Calculated properties

Task: estimate the ωB97M-V//ωB97X-D3(BJ) result for the gas-phase dissociation OCH3⁺ (rearranged) → HCHO + H⁺ (parent molecule: methoxy radical) (remark: not checked against measurements).
Answer: dissociation energy at 0 K 7.22 eV

Task: estimate the LAK on r²SCAN geometries result for 4H-SiC (space group P6₃mc) in which B replaces 2.78% of the C atoms (1.3×10²¹ cm⁻³) (periodic neutral impurity centers of 3m symmetry, pseudo-cubic site with a first shell of 4 Si, pristine r2SCAN lattice vectors, non-SOC calculation) (remark: not checked against measurements; another form is close in energy, and other methods may prefer it; its carriers are neither clearly free nor bound; the valence band edge is ill-defined).
Answer: shift on doping of the lowest level into which the valence band edge splits (minority spin) -0.233 eV, spectral weight of the lowest level into which the valence band edge splits (minority spin) 46 %, shift on doping of the second-lowest level into which the valence band edge splits (minority spin) 0.469 eV and spectral weight of the second-lowest level into which the valence band edge splits (minority spin) 51 %

Task: estimate the r²SCAN+rVV10 result for Zn single atom on suspended monolayer h-BN with a single V_B defect (at the first-order saddle point of the penetration path).
Answer: distance from the sheet's mid-plane 0.00 Å, Bader charge of Zn 1.20 e, Hirshfeld moment of Zn 0.19 μB, net spin moment 1 μB, shortest Zn-N distance 1.77 Å and deformation energy of the sheet 0.63 eV

Task: estimate the optB88-vdW//rev-vdW-DF2 result for the reaction TaCp(CO)4(g) + 4 SiH3Cl(g) → TaSi2(s) + 2 SiH2Cl2(g) + 5/2 C2H4(g) + 4 CO(g) + 3/2 H2(g) (remark: this method missed its lab check, putting depositions too far uphill).
Answer: electronic reaction energy 2.28 eV, reaction free energy with each gas at 1 bar (200 °C) -1.04 eV, reaction free energy with each gas at 1 bar (300 °C) -1.73 eV and reaction free energy with each gas at 1 bar (400 °C) -2.41 eV

Task: estimate the PW6B95-D3(BJ)//ωB97X-D3(BJ) result for the gas-phase reaction Si(OCH3)3(CH2CH2CH3) + Si(OH)(OSiH3)3 → Si(OCH3)2(CH2CH2CH3)(OSi(OSiH3)3) + CH3OH (second reactant: a molecular model of a lone silanol; surface modeled: silica) (remark: not checked against measurements).
Answer: activation enthalpy at 298 K (from separated reactants, singlet path) 45.7 kJ/mol

Q: What does HSE06-D3(BJ)//r²SCAN+rVV10 give for the reaction O-H* + Hf(NMe2)4 → O-Hf(NMe2)3* + HNMe2 (Hf(NMe2)4 = tetrakis(dimethylamido)hafnium) at a full inhibitor layer of acetic acid (bound by AcOH + OH* → C2H3O2* + H2O; 5.4 per nm²), less one molecule per cell, on amorphous Al2O3 with 7.2 OH per 100 Å² of surface (simulation cell cross-section 1.11 nm²) (remark: not checked against measurements; from a constrained structure, not a true saddle; one patch of a glass that a learned potential made; the reference layer relaxed to a lower form; the slab has a lower form)?
A: The transition-state energy (relative to the separated reactants) is 1.30 eV and the activation barrier (from the adsorbed state) is 2.31 eV.

Q: What does DFT (PBEsol) give for Pd5Cu5B2 (space group F-43m) (r2SCAN-optimized geometry)?
A: The ballistic conductance per area (across the (001) plane) is 0.320 ×10¹⁵ S/m², the ballistic conductance per area (across the (110) plane) is 0.339 ×10¹⁵ S/m² and the ballistic conductance per area (across the (111) plane) is 0.341 ×10¹⁵ S/m².

Task: estimate the r2SCAN meta-GGA result for an O atom (bonded to 2 In, 1 Ga and 1 Zn; 3.48 Å from the defect) at interstitial H (charge +1; as a hydroxyl; nearest metals In at 2.7 Å, Zn at 2.8 Å, In at 2.8 Å, In at 3.1 Å and In at 3.1 Å) in amorphous InGaZnO4 (cooled at 270 K/ps) (remark: such values missed their lab check; a learned potential made the glass; includes a lasting rearrangement of the glass).
Answer: quadrupole coupling C_Q of ¹⁷O -2.97 MHz and field-gradient asymmetry η 0.48